## AsPO4 (Cmcm, No. 63)
HSE06+BSE results
lowest direct exciton binding energy: 1.008 eV
photon energy of the first optically allowed exciton resonance: 4.608 eV
index of refraction n at a wavelength of 589 nm accounting for electron-hole attraction: 1.959

## W2CrS4Se2 (P3m1, No. 156)
r2SCAN+rVV10 results
cell parameter a: 3.176 Å
lattice constant c: 19.49 Å
mass density: 6.886 g/cc
mean nearest-neighbor separation: 2.408 Å

## TiS3 (Cmcm), -1.5% biaxial strain in the (010) plane
MGGAC results
calculated Eg: 0.6 eV
measured: unstrained TiS3 (P21/m): band gap = 1.3 eV

## V6CN5 (Amm2, No. 38), at the lattice parameters of Ta6CN5
r2SCAN+SOC results
calculated Eg: 0.0 eV